1. La5Y3O12 (Pm): HSE theoretical band gap 4.96 eV